First-principles data

r2SCAN+rVV10 predicts that RuY₂O₇ [Cmcm, orthorhombic] has a calculated energy band gap of 0.00 eV.

HSE06 gives Li2CuF6 [P42/mnm] a calculated energy band gap of 1.99 eV.

r2SCAN+rVV10 gives ZrZnBi₂O₆ [P2₁/c, monoclinic] a calculated energy band gap of 3.25 eV.

HSE06 predicts that Cs2HgTe [Fm-3m] has a calculated energy band gap of 2.44 eV.

HSE06 predicts that alpha-PbO2-type GeO₂ [Pbcn, orthorhombic] has a calculated energy band gap of 4.07 eV. Experimentally, GeO2 (rutile, P42/mnm) has a band gap of 4.68 eV.

r2SCAN gives ScF3 [P6322] a calculated energy band gap of 7.29 eV.

r2SCAN+U predicts that HfNi₃O₅ [Pmma, orthorhombic] has a calculated energy band gap of 2.62 eV.

r2SCAN gives SnMgK₂ [P6₃/mmc, hexagonal] (remark: without spin-orbit coupling) a calculated energy band gap of 0.09 eV.